compound & system & method & remark & result \\
\hline
amorphous GaZnO_x (Ga/Zn = 5/1) & O atom (bonded to 2 Ga and 1 Zn; 3.08 Å from the defect) at an O vacancy (charge +2; the missing O was bonded to 3 Ga and 1 Zn; nearest metals Ga at 1.9 Å, Ga at 2.3 Å, Zn at 2.5 Å, Ga at 2.8 Å and Ga at 3.0 Å) & r²SCAN & such values missed their lab check; a learned potential made the glass; includes a lasting rearrangement of the glass & ¹⁷O QCC (C_Q) 4.83 MHz; quadrupolar asymmetry parameter η$_{Q}$ 0.59 \\
amorphous InGaO_x (In/Ga = 2/1) & O atom (bonded to 4 In; 3.88 Å from the defect) at an O vacancy (charge 0; the missing O was bonded to 2 In and 1 Ga; nearest metals In at 1.6 Å, Ga at 1.7 Å, In at 2.6 Å, In at 3.3 Å and In at 3.6 Å) & r²SCAN & such values missed their lab check; a learned potential made the glass & ¹⁷O QCC (C_Q) 3.53 MHz; quadrupolar asymmetry parameter η$_{Q}$ 0.59 \\
amorphous GaZnO_x (Ga/Zn = 1/2) & O atom (bonded to 2 Ga and 1 Zn; 3.84 Å from the defect) at interstitial H (charge -1; as H on metal; nearest metals Zn at 1.6 Å, Zn at 2.0 Å, Zn at 2.4 Å, Ga at 2.5 Å and Ga at 2.9 Å) & HSE06 on r2SCAN geometries & such values missed their lab check; a learned potential made the glass; usually not the lowest form at this charge; includes a lasting rearrangement of the glass & ¹⁷O QCC (C_Q) 6.15 MHz \\
In-Ga-Zn oxide (amorphous, 3:2:1 metal atomic ratio) & O atom (bonded to 2 In and 1 Ga; 2.92 Å from the defect) at interstitial H (charge +1; as a hydroxyl; nearest metals In at 2.6 Å, In at 2.7 Å, In at 2.7 Å, Ga at 2.8 Å and In at 3.0 Å) & HSE06 on r2SCAN geometries & such values missed their lab check; a learned potential made the glass & ¹⁷O QCC (C_Q) 5.55 MHz \\
amorphous In-Ga-Zn oxide (In:Ga:Zn = 2:1:2) & O atom (bonded to 2 In and 2 Ga; 3.25 Å from the defect) at an O vacancy with one H 2.3 Å away (charge -1; as H on metal; the missing O was bonded to 2 In and 1 Zn; the metals nearest to the vacant site are In at 1.6 Å, In at 1.8 Å, Zn at 2.3 Å, Zn at 2.8 Å and Zn at 3.3 Å) & LAK on r2SCAN geometries & such values missed their lab check; a learned potential made the glass; metals trap two of the electrons, and in HSE06 such forms are almost never as stable as charge +1 & ¹⁷O QCC (C_Q) 2.03 MHz \\
amorphous In-Ga-Zn oxide (In:Ga:Zn = 1:1:2) & O atom (bonded to 3 In and 1 Zn; 3.08 Å from the defect) at an O vacancy (charge 0; the missing O was bonded to 1 In and 2 Zn; nearest metals Zn at 1.6 Å, Zn at 1.6 Å, In at 2.1 Å, Zn at 2.8 Å and In at 3.0 Å) & LAK on r2SCAN geometries & such values missed their lab check; a learned potential made the glass & ¹⁷O QCC (C_Q) 1.24 MHz \\
In-Ga-Zn oxide (amorphous, 2:3:1 metal atomic ratio) & O atom (bonded to 1 In, 2 Ga and 1 Zn at 1.88 to 2.42 Å), melt-quench model no. 3, without defects & HSE06 on r2SCAN geometries & such values missed their lab check; a learned potential made the glass & ¹⁷O QCC (C_Q) 3.70 MHz \\
amorphous InGaO_x (In/Ga = 1/2) & O atom (bonded to 1 In and 2 Ga; to 2 In and 1 Ga without the defect; 3.66 Å from the defect) at an O vacancy (charge 0; the missing O was bonded to 2 In and 1 Ga; nearest metals Ga at 1.6 Å, In at 1.7 Å, In at 2.7 Å, In at 2.9 Å and Ga at 3.4 Å) & LAK on r2SCAN geometries & such values missed their lab check; a learned potential made the glass; the sign means little, as η is near 1 & ¹⁷O QCC (C_Q) -4.69 MHz \\
amorphous InZnO_x (In/Zn = 5/1) & O atom (neighbours In at 2.17 Å (which has 5 O), In at 2.20 Å (5 O), In at 2.29 Å (5 O), In at 2.45 Å (5 O); 2.4 Å from the defect) at an O vacancy (charge +2; the missing O was bonded to 3 In; nearest metals In at 2.5 Å, In at 2.6 Å, In at 2.6 Å, In at 3.4 Å and In at 3.4 Å) & LAK on r2SCAN geometries & such values missed their lab check; a learned potential made the glass & ¹⁷O QCC (C_Q) 2.44 MHz; quadrupolar asymmetry parameter η$_{Q}$ 0.47 \\
amorphous In-Ga oxide (In:Ga = 1:1) & O atom (bonded to 2 In and 1 Ga at 1.83 to 2.17 Å), defect-free, quenched sample 6 & r²SCAN & such values missed their lab check; a learned potential made the glass & ¹⁷O QCC (C_Q) 5.14 MHz; quadrupolar asymmetry parameter η$_{Q}$ 0.49 \\
Ga$_{2}$O$_{3}$ with an amorphous structure & O atom (bonded to 3 Ga; 3.64 Å from the defect) at an O vacancy holding one H (charge -1; as H on metal; the missing O was bonded to 3 Ga; nearest metals Ga at 1.9 Å, Ga at 2.0 Å, Ga at 2.2 Å, Ga at 3.0 Å and Ga at 3.2 Å) & HSE06 on r2SCAN geometries & such values missed their lab check; a learned potential made the glass; metals trap two of the electrons & ¹⁷O QCC (C_Q) 5.54 MHz \\
amorphous In-Ga-Zn oxide (In:Ga:Zn = 1:3:6) & O atom (bonded to 2 In and 2 Zn; 2.67 Å from the defect) at an O vacancy (charge 0; the missing O was bonded to 3 In and 1 Zn; nearest metals In at 2.0 Å, Zn at 2.4 Å, In at 2.5 Å, In at 2.5 Å and In at 3.0 Å) & HSE06 on r2SCAN geometries & such values missed their lab check; a learned potential made the glass; it may ionize in a larger cell & ¹⁷O QCC (C_Q) -1.97 MHz \\